formula  space group  method  result
tetragonal GdBi2O4Cl  #123  hybrid DFT (HSE06)  electronic permittivity 4.90; refractive index 2.21; birefringence 0.146; reflectance below the gap 0.143; electronic polarisability 18.4 Å³ per formula unit
orthorhombic SrDy2S4  #62  DFT (r2SCAN)  strongest infrared line 186 cm-1; strongest infrared line's intensity 1174 km/mol; total infrared intensity 3279 km/mol; highest polar longitudinal frequency 352 cm-1